Calculated properties

Compound	Space group	Functional	Result
Bi2O(SeO4)2	P-1, No. 2	r²SCAN shifted to the HSE06 gap	refractive index n at 36° from [010] (λ = 589 nm) 2.01; principal refractive index at 589 nm (axis inclined 53° to c) 2.02; principal refractive index at 589 nm (26° from a) 2.04
BaRh2In5	Immm, No. 71	r2SCAN meta-GGA	color coordinate L* 81; a* -2; b* coordinate in CIELAB colour space 15; CIELAB chroma 15
Cs2GeSe4	C2/m	r²SCAN+rVV10	bulk-to-shear modulus ratio 2.08; longitudinal sound velocity 2.48 km s⁻¹; transverse acoustic velocity 1.34 km s⁻¹; mean acoustic wave velocity 1.50 km s⁻¹; Debye characteristic temperature 136 K; theoretical minimum κL 0.27 W m-1 K-1
RbBe2(BO3)F2	R-3c, No. 167	r2SCAN meta-GGA	convex hull distance ΔE_hull 0.0 meV per atom; E_coh 5.80 eV/atom; mass density 2.95 g/cc